Calculated properties

Q: What does ωB97M-V//ωB97X-D3(BJ) give for dissociative ionization of gaseous YCl$_{2}$(NiPr$_{2}$) by electron impact to give rearranged YCl(NiPr$_{2}$)⁺, neutral Cl and 2 outgoing electrons (remark: not checked against measurements)?
A: The thermochemical threshold energy at 0 K is 10.81 eV.

Task: estimate the HISS result for a defect pair of a substitutional Mg impurity at the Ga site and the Ga vacancy in monoclinic Ga$_{2}$O$_{3}$ (on the Ga site with 4 O neighbours at a mean 1.84 Å and the Ga site with 4 O neighbours at a mean 1.84 Å, net spin 2 μB at charge +2 and 1 μB at charge +1) (remark: the same atoms are lower as another defect; such values missed their lab check).
Answer: relaxation energy (charge +2, from the geometry of charge +1) 1.47 eV, Huang Rhys factor (charge +2, from the geometry of charge +1) 36, effective phonon energy (charge +2, along the +2/+1 configuration coordinate) 36 meV, relaxation energy (charge +1, from the geometry of charge +2) 1.57 eV, Huang Rhys factor (charge +1, from the geometry of charge +2) 36 and effective phonon energy (charge +1, along the +2/+1 configuration coordinate) 40 meV

Task: estimate the PBEsol on r²SCAN geometries result for vacancy-mediated Pd diffusion in Nb$_{4}$N$_{3}$ [I4/mmm, no. 139] (on Nb's site, paired with a vacancy of Nb, rich limits set by the pure elements or spontaneous vacancies, ignoring other compounds) (remark: the same calculation in r2SCAN missed its lab check; diffusion in real samples may be far faster).
Answer: activation energy of diffusion with equilibrium vacancies (Nb-rich) 5.28 eV and activation energy of diffusion with equilibrium vacancies (N-rich) 3.25 eV

Q: What does HSE06 on r²SCAN+rVV10 geometries give for non-polar orthorhombic (Pbcn) HfO2 with La on 12.5% of the cation sites and compensating vacancies on 3.12% of the O sites, with the dopants clustered on neighbouring sites (stress-free, Hf28La4O62 cell) (remark: not checked against measurements)?
A: The calculated band gap (counting any defect levels) is 4.96 eV.

Task: estimate the LAK on r²SCAN geometries result for an O atom (bonded to 1 In and 2 Ga; 2.65 Å from the defect) at an O vacancy holding one H (charge -1; as H on metal; the missing O was bonded to 1 In and 2 Ga; nearest metals Ga at 1.8 Å, In at 2.4 Å, Ga at 2.8 Å, In at 3.4 Å and Ga at 3.5 Å) in amorphous In-Ga-Zn oxide (In:Ga:Zn = 3:2:1) (remark: such values missed their lab check; a learned potential made the glass; it may ionize in a larger cell; metals trap two of the electrons, and in HSE06 such forms are almost never as stable as charge +1).
Answer: quadrupole coupling C_Q of ¹⁷O 5.05 MHz

Task: estimate the HSE06 result for a defect pair of a substitutional La impurity at the Zr site and a substitutional Nb impurity at the Zr site in baddeleyite (ZrO$_{2}$) (in its lowest form at each charge) (remark: the supercell may bias an open shell's anisotropy; not checked against measurements).
Answer: change in formation energy at a hydrostatic volume change of -1.5% (charge -1, Fermi level at the valence band top) 202 meV, change in formation energy at a hydrostatic volume change of +1.5% (charge -1, Fermi level at the valence band top) -206 meV, change in formation energy at +2% biaxial strain in the (001) plane (charge -1, Fermi level at the valence band top) -451 meV, change in formation energy at -1% strain under uniaxial stress along [100] (charge -1, Fermi level at the valence band top) 96 meV and change in formation energy at +1% strain under uniaxial stress along [100] (charge -1, Fermi level at the valence band top) -103 meV

Task: estimate the r2SCAN result for vacancy-mediated Na diffusion in MoN [Pnma, no. 62] (on Mo's site, paired with a vacancy of Mo, axes b < c < a) (remark: not checked against measurements; the perfect host can distort, which makes this less sure; a structure wasn't relaxed in its final electronic state; activation energies built on it missed their lab check).
Answer: migration barrier (along [010]) 2.77 eV, upper bound on the migration barrier (within the (100) plane) 2.83 eV, upper bound on the migration barrier (in all three dimensions) 3.30 eV and top of the highest hop in which the guest moves (above the lowest guest-vacancy pair) 1.45 eV

Task: estimate the binary-encounter-Bethe (BEB) theory on G0W0 levels//ωB97X-D3(BJ) result for gaseous GeCl2(OEt) (name: dichloro(ethoxo)germanium) (remark: this method missed its lab check).
Answer: peak total electron-impact ionization cross section 17.4 Å²

Q: What does r2SCAN give for a Ga atom (bonded to 5 O; 3.92 Å from the defect) at an O vacancy holding two H (charge 0; as two H on metals; the missing O was bonded to 2 In and 1 Ga; nearest metals Ga at 1.9 Å, Ga at 2.7 Å, In at 2.9 Å, Ga at 3.2 Å and In at 3.3 Å) in amorphous In-Ga-O with In:Ga = 1:2 (remark: not checked against measurements; a learned potential made the glass; with the core hole its sign may differ)?
A: The initial-state Ga 1s binding-energy shift (relative to its element's mean in the defect-free film) is 0.05 eV and the initial-state Ga 1s binding-energy shift (relative to the same atom without the defect) is -0.08 eV.

Task: estimate the r²SCAN on HSE06 geometries result for a defect pair of a substitutional C impurity at the O site and a substitutional Ca impurity at the Hf site in monoclinic HfO$_{2}$ (charge 0, spin 1, on the O site with 3 Hf at a mean 2.08 Å, about C1 symmetry) (remark: such values missed their lab check; not corrected for spin contamination).
Answer: zero-field splitting D (spin-spin part only) 17999 MHz and size of the zero-field splitting E (spin-spin part only) 163 MHz

Q: What does PBEsol ΔSCF on r²SCAN+rVV10 geometries give for a surface Ti atom (bonded to 5 N, and to O of the adsorbate; 0.1 Å below the adsorbate-free surface's top heavy atom) beside intact adsorbed COS on bare TiN(100) (coverage 0.86 per nm²) (remark: its lab check passed, but had no case like this; its calibration, in a metal, may not carry over)?
A: The core-level Ti 2p3/2 binding energy (from the Fermi level, calibrated to one measured line) is 454.93 eV.

Task: estimate the DD-RSH-CAM result for a substitutional Rh impurity at the C site in Si$_{2}$CN$_{4}$ [Aea2, no. 41] (remark: this charge state isn't settled).
Answer: distance from the Rh atom to its nearest neighbour, N (charge +2) 1.84 Å and displacement of the Rh atom from the lattice site (charge +2) 1.49 Å

Task: estimate the DD-RSH-CAM result for an As interstitial in inverse spinel Zn$_{2}$SnO$_{4}$ [P4$_{1}$22, no. 91].
Answer: distance from the As atom to its nearest neighbour, O (charge +3) 1.72 Å and distance from the As atom to its nearest neighbour, O (charge +1) 1.81 Å

Q: What does LDA on r²SCAN+rVV10 geometries give for a short-circuited TiN(111)/Hf$_{0.5}$Zr$_{0.5}$O$_{2}$(001)/TiN(111) capacitor with a polar Pca2_1 film and Ti-terminated electrodes (8 cation planes thick, ordered alloy, rock-salt TiN strained to fit the film, abrupt single-domain model, polarization counted from cubic fluorite, with Ti in place of all the outermost cations at its top interface, polarized toward the top interface) (remark: not checked against measurements; sensitive to spin; electrons in the film probably pin an interface's barrier; the film became distorted at an interface; the reference film became distorted at an interface)?
A: The shift of the top interface's electron barrier from the stoichiometric interface's is 0.29 eV.

Q: What does PBE0-D3(BJ)//ωB97X-D3(BJ) give for the gas-phase reaction WBr₂F₃ + HF → WBrF₄ + HBr (remark: the same calculation in ωB97M-V missed its lab check on activation energies; the saddle lies below the separated products; strong spin-orbit coupling is left out)?
A: The activation enthalpy at 298 K (from separated reactants, doublet path) is -16.8 kJ/mol.

Task: estimate the HSE06 on r²SCAN geometries result for a Zn atom (bonded to 4 O at 1.92 to 2.04 Å) in amorphous In-Zn-O with In:Zn = 2:1 (defect-free, quenched sample 7) (remark: such values missed their lab check; a learned potential made the glass).
Answer: quadrupole coupling C_Q of ⁶⁷Zn 18.5 MHz

Task: estimate the HSE06 on r²SCAN geometries result for an O atom (bonded to 2 Ga and 1 Zn; 3.11 Å from the defect) at an O vacancy holding one H (charge +1; as H on metal; the missing O was bonded to 3 Ga; nearest metals Ga at 1.6 Å, Ga at 2.7 Å, Ga at 3.2 Å, Ga at 3.4 Å and Zn at 3.4 Å) in amorphous Ga-Zn oxide (Ga:Zn = 2:1) (remark: such values missed their lab check; a learned potential made the glass; the sign means little, as η is near 1).
Answer: quadrupole coupling C_Q of ¹⁷O -5.36 MHz

Q: What does PW6B95-D3(BJ)//ωB97X-D3(BJ) give for the product complex of the gas-phase protolysis RuCp2 + HBr → RuCpBr + CpH (singlet) (remark: not checked against measurements)?
A: The enthalpy at 298 K relative to the separated reactants is 32.0 kJ/mol.

Task: estimate the r²SCAN+rVV10 result for the etch step (*O)SiF3 + HF(g) + NH3(g) → *OH + NH3(g) + SiF4(g) (HF breaking the last Si-O back bond, with NH3 as the proton's relay; once the site has reacted with 2 HF) on amorphous SiO$_{2}$ (4.1 OH/nm²) (at a site where one Si atom starts bonded to F at 1.57, F at 1.57, F at 1.57, O at 1.59 Å, 1.45 nm² cell) (remark: one patch of a glass that a learned potential made; one site of one small amorphous model; the saddle covers only a later part of the step; the saddle may be that of another motion; the surface is metastable, as it has a lower form).
Answer: Si-F distance at the transition state (a bond that the reaction forms) 1.56 Å, N-H distance at the transition state (a bond that the reaction forms) 1.02 Å, O-H distance at the transition state (a bond that the reaction forms) 0.97 Å, F-H distance at the transition state (a bond that the reaction breaks) 5.61 Å, N-H distance at the transition state (a bond that the reaction breaks) 2.23 Å and Si-O distance at the transition state (a bond that the reaction breaks) 2.70 Å

Q: What does PBE0-D3(BJ)/SMD//B3LYP-D4 give for the aqueous-phase reaction of two molecules of HF with the low-k SiCOH model cluster Si(CH$_{3}$)$_{2}$(OH)–OSi(OH)$_{3}$ that breaks the Si–O bond (3 further explicit waters, etchant at 1 mol/L, its parts already together, associative path) (remark: this method missed its lab check)?
A: The Gibbs energy barrier at 25 °C (largest rise from the reactants or any minimum reached first) is 68.4 kJ/mol and the log10 of the Eyring rate per bond in s⁻¹ (25 °C, 1 mol/L of preassociated etchant) is 0.8.

Task: estimate the LDA result for Pca21-phase HfO$_{2}$ doped with 3.12% Al and 3.12% Y (cation-site basis) and containing 1.56% compensating O vacancies (O-site basis) (stress-free, one quasi-random Hf30AlYO63 cell, single domain, axis 1 the long one and 3 along the polarization as counted from fluorite) (remark: not checked against measurements).
Answer: elastic constant C11 384 GPa, elastic constant C22 400 GPa, elastic constant C33 395 GPa, elastic constant C23 136 GPa, elastic constant C13 122 GPa and elastic constant C12 155 GPa

Task: estimate the r²SCAN+rVV10 result for isolated Ti(ads) at step B (triangular microfacet) of Al(111) (remark: this method missed its lab check on barriers; the adatom is metastable, as it's lower once it enters or rearranges the surface; functionals disagree on its spin).
Answer: hopping barrier along the step's foot 0.243 eV, barrier for descending the step by a hop, from its upper edge 0.659 eV and barrier for descending the step by exchange, from its upper edge 0.028 eV

Q: What does r2SCAN give for a Zn atom (bonded to 4 O; 2.82 Å from the defect) at interstitial H (charge -1; as a hydroxyl; nearest metals Zn at 2.4 Å, Zn at 2.5 Å, Zn at 2.8 Å, Zn at 2.8 Å and Zn at 2.8 Å) in amorphous In-Zn-O with In:Zn = 1:1 (remark: not checked against measurements; a learned potential made the glass; it may ionize in a larger cell; metals trap two of the electrons, and in HSE06 such forms are almost never as stable as charge +1; without the cell's charged background, about 0.2 eV higher per unit of positive charge; with the core hole its sign may differ)?
A: The initial-state Zn 1s binding-energy shift (relative to its element's mean in the defect-free film) is 0.27 eV and the initial-state Zn 1s binding-energy shift (relative to the same atom without the defect) is 0.17 eV.

Task: estimate the LAK on r²SCAN geometries result for an In atom (with a share of the trapped electrons; neighbours O at 2.14, 2.21 and 2.22 Å; nearest metal In at 2.86 Å; 5.94 Å from the defect) at interstitial H (charge -1; as a hydroxyl; nearest metals Ga at 2.4 Å, Ga at 2.5 Å, Ga at 2.6 Å, Ga at 3.0 Å and In at 3.1 Å) in amorphous In-Ga-Zn-O (In:Ga:Zn = 1:4:1) (remark: such values missed their lab check, which had only other elements; a learned potential made the glass; metals trap two of the electrons, and in HSE06 such forms are almost never as stable as charge +1).
Answer: quadrupole coupling C_Q of ¹¹⁵In -284 MHz and field-gradient asymmetry η 0.39

Q: What does rev-vdW-DF2 give for the reaction (CH3)3CNH2* → CH3C(CH3)CH3* + NH2* on Hf/N-terminated HfN(100) (remark: this method missed its lab check)?
A: The activation barrier from the adsorbed reactant is 1.32 eV and the energy of the transition state relative to the gas-phase reactant is 0.05 eV.

Task: estimate the r²SCAN+rVV10 result for a wurtzite-phase Al$_{0.67}$Sc$_{0.33}$N (0001) layer between two grounded Ti-terminated TiN (111) contacts (8 cation planes thick, ordered alloy with zigzag chains of the rarer cation, rock-salt TiN strained to fit the film, abrupt single-domain model, with Nb in place of the metal of the electrode's first plane at its top interface, polarized away from the top interface) (remark: not checked against measurements; the electrode is strained by up to 5.6%).
Answer: shift of the top interface's electron barrier from the unmodified interface's -0.01 eV

Task: estimate the r2SCAN result for an In atom (with a share of the trapped electrons; neighbours O at 2.09, 2.15 and 2.17 Å; nearest metal Zn at 2.60 Å; 4.52 Å from the defect) at interstitial H (charge -1; as a hydroxyl; nearest metals Zn at 2.4 Å, In at 2.6 Å, Ga at 2.6 Å, In at 2.7 Å and In at 2.9 Å) in amorphous In-Ga-Zn-O (In:Ga:Zn = 3:1:1) (remark: not checked against measurements; a learned potential made the glass; metals trap two of the electrons, and in HSE06 such forms are almost never as stable as charge +1; includes a lasting rearrangement of the glass; without the cell's charged background, about 0.2 eV higher per unit of positive charge; with the core hole its sign may differ).
Answer: initial-state In 1s binding-energy shift (relative to its element's mean in the defect-free film) 0.15 eV and initial-state In 1s binding-energy shift (relative to the same atom without the defect) 0.12 eV

Q: What does RPBE//rev-vdW-DF2 give for loss of the CH$_{3}$C(O)CHC(CH$_{2}$)O ligand from adsorbed Rh(CH$_{3}$C(O)CHC(CH$_{2}$)O)(C$_{2}$H$_{4}$)$_{2}$, giving Rh(C$_{2}$H$_{4}$)$_{2}$* + CH$_{3}$C(O)CHC(CH$_{2}$)O*, on Rh(100) (remark: this method puts whole depositions too far uphill)?
A: The reaction energy (each species adsorbed separately) is -0.60 eV.

Task: estimate the r2SCAN result for Au migration by the interstitial mechanism in Ta4N3 [I4/mmm] (vacancy-ordered rock-salt structure).
Answer: Bader charge of Au (in the lowest state) -1.26 e, magnetic moment of Au (in the lowest state) 0 μB, relaxation volume (in the lowest state) 18.9 Å³, shortest Au-Ta distance (in the lowest state) 2.44 Å and shortest Au-N distance (in the lowest state) 3.07 Å

Task: estimate the binary-encounter-Bethe (BEB) theory on G0W0 levels//ωB97X-D3(BJ) result for gaseous Cr(CO)5(SMe2) (name: pentacarbonyl(dimethyl sulfide)chromium) (remark: not checked against measurements).
Answer: total electron-impact ionization cross section at 50 eV 26.7 Å², total electron-impact ionization cross section at 70 eV 29.2 Å², total electron-impact ionization cross section at 100 eV 29.3 Å², total electron-impact ionization cross section at 200 eV 24.5 Å², total electron-impact ionization cross section at 500 eV 15.0 Å² and total electron-impact ionization cross section at 1000 eV 9.27 Å²

Q: What does r²SCAN+rVV10 give for the reaction H2O(g) → OH* + H* (dissociative adsorption) at the two atoms of one dimer (bare Si and bare Si) on 3C-SiC(001)-2×1, otherwise covered with H (1.52 nm² cell) (remark: not checked against measurements)?
A: The adsorption energy before reaction (negative if bound) is -1.29 eV and the reaction energy (from the separated reactants to the product) is -4.00 eV.

Task: estimate the r²SCAN+rVV10//rev-vdW-DF2 result for CH$_{3}$CH$_{2}$O* on Mo(110) at an EtCp precoverage of 2.3 nm⁻² (1.75 nm² cell) (remark: the same calculation in rev-vdW-DF2 missed its lab check on clean surfaces).
Answer: formation energy (against CH4(g), H2O(g) and H2(g)) 0.23 eV